| crystal | symmetry | system | theory | remark | result |
|---|---|---|---|---|---|
| NiB36N36 | C2/m | - | r2SCAN+rVV10 | - | mass density 2.41 g/cm³ |
| TaSiTe | No. 129 | - | r²SCAN | - | cell volume per atom 21.6 Å^3/atom |
| CuGa2Al(NH3)Se5 | No. 31 | - | rev-vdW-DF2 | - | calculated energy gap 0.00 eV |
| Ti8C2N5 | No. 92 | Cu in dilute solid solution | r²SCAN | - | Cu solution energy E_sol 2.99 eV; solution enthalpy ΔH_sol of Cu at the solid solubility limit 2.99 eV; Cu solute misfit volume ΔV -0.2 Å³; change in heat of solution ΔH_sol on going from the elemental reference to saturation 0.00 eV |
| Ni2RuRe3O11F | No. 2 | - | r²SCAN | - | modulus of elasticity in shear 100 GPa; tensile modulus 257 GPa |
| CsThRu4As4 | No. 123 | - | r²SCAN | - | bulk modulus B 71 GPa |
| KSCN (potassium thiocyanate) | No. 57 | - | r2SCAN+rVV10 | - | magnetic moment 0.00 μB per atom |
| Ca5Mg4V6O24 | No. 98 | - | HSE | - | cell volume per atom 12.3 Å^3/atom |
| K3BiPa2O9 | No. 65 | - | r²SCAN | - | magnetic moment 0.00 μB per atom |
| Li2BaAl2O2N2 | No. 83 | - | r²SCAN | - | cell volume per atom 11.6 Å^3/atom |
| NaSr4GdYAl(BO3)6 | No. 1 | - | r²SCAN | - | bulk modulus B 84 GPa |
| Ti16NiPt16Ge16 | I-43m | - | r²SCAN | - | cell volume per atom 17.2 Å^3/atom |
| Rb3Zr2I7 | Amm2 | - | r2SCAN+rVV10 | - | magnetic moment 0.06 μB per atom |
| Co2NiGe3 | No. 62 | (011) surface | RPBE | on (011), next to Co | RPBE activation energy for H2* dissociation 0.08 eV; RPBE energy of H2 fragments coadsorbed on neighboring sites -0.07 eV |
| Mn4AlBi2Sb2 | No. 84 | - | r²SCAN | - | calculated energy gap 0.00 eV |
| HgF2·H2O | No. 4 | - | an optimally tuned hybrid (PBE-based) | - | optimally tuned αSR 38.8 %; spread Ω of the Wannier function used in the optimal tuning 0.68 Å² |
| Cs2PbW3O12 | P-3c1 | - | r²SCAN | - | bulk modulus B 10 GPa |
| CaY6ThC10 | No. 6 | (001) surface | RPBE | - | adsorption energy of atomic nitrogen at the GGA-RPBE level -1.07 eV |
| Li4ZnGe2Te3S4 | No. 5 | - | derived from HSE06, and from the study of doping limits (r2SCAN+rVV10, against HSE06's band edges) | - | separation of the n-type and p-type Fermi-level pinning energies 0.37 eV |
| NdSbSiO6 | P312 | - | r²SCAN | - | modulus of elasticity in shear 81 GPa; tensile modulus 210 GPa |
| Nd3AsSe3 | No. 214 | - | r2SCAN+rVV10 | 4f moments left out | magnetic moment 0.00 μB per atom |
| BaCu | No. 194 | - | GGA-PBEsol | - | cell volume per atom 33.5 Å^3/atom |
| PbNiO3 (lead nickelate) | No. 148 | - | HSE | - | cell volume per atom 11.9 Å^3/atom |
| Ta5Zn | No. 65 | (110) surface | r²SCAN | - | surface formation energy 2.51 J/m² |